Calculated properties

Within PBEsol, wz-GaN with a cation-site Sc concentration of 41.7% ((0001) film, ε_xx = ε_yy = +2%, single SQS cell (Ga28Sc20N48)) (remark: the same calculation in r2SCAN+rVV10 missed its lab check) is found to have an ε∞ (E ⊥ c) of 6.43 and an ε_∞ parallel to c of 6.71. Within HSE06, w-AlN with 4.17% As on the anion sublattice (Al48N46As2 supercell, zero stress) (remark: the same calculation in r2SCAN+rVV10 missed its lab check) is found to have an ε∞ (E ⊥ c) of 4.37 and an ε_∞ parallel to c of 4.62. wurtzite GaN alloyed with Ca and Ge at 25% and 25% of the cation sites, respectively (cell and ions relaxed to zero stress, single Ga24Ca12Ge12N48 SQS cell) was studied in LDA (remark: the same calculation in r2SCAN+rVV10 missed its lab check), where its ε∞ (E ⊥ c) equals 6.10 and its ε_∞ parallel to c equals 6.16. Within LDA, wurtzite Al0.67Sc0.33N:Be (6.25% of cation sites) with compensating N vacancies (2.08% of N sites) (cell and ions relaxed to zero stress, single Al29Sc16Be3N47 SQS cell) (remark: the same calculation in r2SCAN+rVV10 missed its lab check) is found to have an ε∞ (E ⊥ c) of 5.44 and an ε_∞ parallel to c of 5.78. Within LDA, wurtzite AlN with Sc on 16.7% of the cation sites ((0001) film at +3% biaxial strain, one quasi-random Al40Sc8N48 cell) (remark: the same calculation in r2SCAN+rVV10 missed its lab check) is found to have an ε∞ (E ⊥ c) of 4.99 and an ε_∞ parallel to c of 5.28. Within LDA, wurtzite ZnO with Mg on 16.7% of the cation sites ((0001) film at -1% biaxial strain, one quasi-random Zn40Mg8O48 cell) (remark: the same calculation in r2SCAN+rVV10 missed its lab check) is found to have an ε∞ (E ⊥ c) of 4.40 and an ε_∞ parallel to c of 4.53. Within r²SCAN, wurtzite AlN alloyed with Mg and Hf at 16.7% and 16.7% of the cation sites, respectively ((0001) film, ε_xx = ε_yy = 0%, single SQS cell (Al32Mg8Hf8N48)) (remark: the same calculation in r2SCAN+rVV10 missed its lab check) is found to have an ε∞ (E ⊥ c) of 4.74 and an ε_∞ parallel to c of 4.99. wurtzite GaN alloyed with Zn and Ti at 8.33% and 8.33% of the cation sites, respectively (cell and ions relaxed to zero stress, single Ga40Zn4Ti4N48 SQS cell) was studied in LDA (remark: the same calculation in r2SCAN+rVV10 missed its lab check), where its ε∞ (E ⊥ c) equals 6.13 and its ε_∞ parallel to c equals 6.51. wurtzite GaN alloyed with Be and Sn at 8.33% and 8.33% of the cation sites, respectively (cell and ions relaxed to zero stress, single Ga40Be4Sn4N48 SQS cell) was studied in r²SCAN (remark: the same calculation in r2SCAN+rVV10 missed its lab check), where its ε∞ (E ⊥ c) equals 5.55 and its ε_∞ parallel to c equals 5.78. wurtzite GaN with Zn on 12.5% of the cation sites and compensating vacancies on 4.17% of the N sites (stress-free, one quasi-random Ga42Zn6N46 cell) was studied in r²SCAN (remark: the same calculation in r2SCAN+rVV10 missed its lab check), where its ε∞ (E ⊥ c) equals 5.72 and its ε_∞ parallel to c equals 5.87. wurtzite AlN with Ca on 16.7% of the cation sites and Ti on 16.7% of the cation sites ((0001) film at -3% biaxial strain, one quasi-random Al32Ca8Ti8N48 cell) was studied in LDA (remark: the same calculation in r2SCAN+rVV10 missed its lab check), where its ε∞ (E ⊥ c) equals 5.63 and its ε_∞ parallel to c equals 5.86. Within LDA, wz-AlN with a cation-site Er concentration of 8.33% (cell and ions relaxed to zero stress, single Al44Er4N48 SQS cell) (remark: the same calculation in r2SCAN+rVV10 missed its lab check) is found to have an ε∞ (E ⊥ c) of 4.75 and an ε_∞ parallel to c of 4.95. Within PBEsol, wurtzite Al0.67Sc0.33N with Be on 12.5% of the cation sites and compensating vacancies on 4.17% of the N sites (stress-free, one quasi-random Al26Sc16Be6N46 cell) (remark: the same calculation in r2SCAN+rVV10 missed its lab check) is found to have an ε∞ (E ⊥ c) of 5.54 and an ε_∞ parallel to c of 5.97. Within LDA, AlN in the wurtzite structure (-1% biaxial strain in the (0001) plane of the film) (remark: the same calculation in r2SCAN+rVV10 missed its lab check) is found to have an ε∞ (E ⊥ c) of 4.42 and an ε_∞ parallel to c of 4.66. wz-AlN with a cation-site In concentration of 8.33% ((0001) film, ε_xx = ε_yy = 0%, single SQS cell (Al44In4N48)) was studied in LDA (remark: the same calculation in r2SCAN+rVV10 missed its lab check), where its ε∞ (E ⊥ c) equals 4.66 and its ε_∞ parallel to c equals 4.88. wurtzite ZnO alloyed with Li and Sc at 4.17% and 4.17% of the cation sites, respectively (cell and ions relaxed to zero stress, single Zn44Li2Sc2O48 SQS cell) was studied in r2SCAN+rVV10 (remark: this method missed its lab check), where its ε∞ (E ⊥ c) equals 4.20 and its ε_∞ parallel to c equals 4.27.